Computed values

Zr3Si3N8 (C2) by PBEsol => Zr-site bond length averaged over the 4 nearest neighbours 2.091 Å